At the r2SCAN level, ZnIn2Se4 (101) (space group No. 82) shows a surface energy of 0.5 J/m2.

At the r2SCAN level, Ag6Cd (35-81) (space group No. 148) shows a surface energy of 0.9 J/m2.

According to r2SCAN, perovskite DyGaO3 (100) has a surface energy of 1.5 J/m2.

At the r2SCAN+rVV10 level, AgGaSnS4 (101) (space group No. 82) shows a surface energy of 0.6 J/m2.

According to r2SCAN+rVV10, half-Heusler YPtBi (100) has a surface energy of 1.3 J/m2.

According to r2SCAN+rVV10, Li2Tl2GeTe4 (120) (space group No. 42) has a surface energy of 0.4 J/m2.

At the r2SCAN level, the (102) surface of Be2SnSiSb4 (space group I-4) shows a surface energy of 0.8 J/m2.

At the r2SCAN level, the (100) surface of ThRhCd2 (space group Cmcm) shows a surface energy of 1.2 J/m2.